DFT results

Q: What does DD-r2SCANH with spin-orbit coupling give for orthorhombic Zn₂GaSbN₄ in Pna2₁?
A: The excess of the least direct gap over the band gap by DD-r2SCANH is 0.00 eV.